formula & symmetry & system & theory & volume [Å³ per atom] \\
\hline
InAl$_{3}$N$_{4}$ & Pm, No. 6 & +3% biaxial strain parallel to (001) & DFT (r2SCAN) & 12.1 \\